| compound | system | theory | remark | adsorption energy E_ads (negative = exothermic) [eV] |
|---|---|---|---|---|
| NEt3 adsorbed on amorphous SiO2 with 2.1 OSiMe3 and 2.1 OH per nm² | coverage 0.69 per nm², intact | HSE06-D3//r2SCAN+rVV10 | not checked against measurements; one small patch, and a learned potential made the glass; the surface is metastable, as it has a lower form | -0.61 |